amorphous silicon phosphorus aluminum oxide (Si0.6P0.3Al0.1O2.1) by r²SCAN+rVV10 (remark: a learned potential made the glass) -> mass density ρ_m 2.31 g/cm^3
amorphous Hf-doped TeO2 (21 cation % Hf) by r²SCAN+rVV10 (remark: a learned potential made the glass) -> dens. 6.066 g/cm^3, Young's modulus 52.848 GPa, mean coordination of the cations 4.432, average bond distance 1.995 angstrom, energy of formation -1.643 eV atom⁻¹
amorphous indium tin silicon oxide (In0.36Sn0.35Si0.29O1.82) by r²SCAN+rVV10 (remark: a learned potential made the glass) -> dens. 5.466 g/cm^3, Young's modulus 96.181 GPa, mean coordination of the cations 5.237, average bond distance 2.005 angstrom, energy of formation -2.104 eV atom⁻¹
a-Hf-Si-O (cation ratio Hf:Si = 68:32) by r²SCAN+rVV10 (remark: a learned potential made the glass) -> mass density ρ_m 7.03 g/cm^3
amorphous aluminum silicon oxide (Al0.89Si0.11O1.555) by r²SCAN+rVV10 (remark: a learned potential made the glass) -> mass density ρ_m 3.05 g/cm^3
a-As-S-Ge (35 at.% S and 26 at.% Ge, balance As) by r²SCAN+rVV10 (remark: a learned potential made the glass) -> dens. 3.885 g/cm^3, Young's modulus 29.660 GPa, mean coordination number (MCN) 2.907, average bond distance 2.376 angstrom, energy of formation -0.080 eV atom⁻¹
amorphous Ge22Se78 by a learned potential -> dens. 3.934 g/cm^3, atomic number density ρ_0 30.542 atoms/nm³, average CN 2.442
amorphous silicon boron germanium oxide (Si0.45B0.3Ge0.25O1.85) by r²SCAN+rVV10 (remark: a learned potential made the glass) -> dens. 2.483 g/cm^3, Young's modulus 44.586 GPa, mean coordination of the cations 3.703, average bond distance 1.594 angstrom, energy of formation -2.516 eV atom⁻¹